Computed values

At the r2SCAN level, MgCaRb2As2 (P-4m2) shows a volume of 31.7 Å³/atom.
At the SOGGA level, RuPbTeO6 (P312) (+1% (0001) biaxial strain) shows a volume of 14.2 Å³/atom.
According to r2SCAN+D3(BJ)-ATM, In5GaS8 (I-4) (+2% uniaxial strain along [110]) has a volume of 23.2 Å³/atom.
At the PET-MAD-S 1.6 (machine-learned potential) level, Cd2Be2SSe3 (Amm2) shows a volume of 21.6 Å³/atom.